Simulation summary

With r2SCAN+rVV10, we obtain for cubic TmAu(111) deposited on tetragonal TeO2(101) a minimum atom–atom distance between film and substrate of 2.09 Å and an interfacial dipole of -0.84 eV.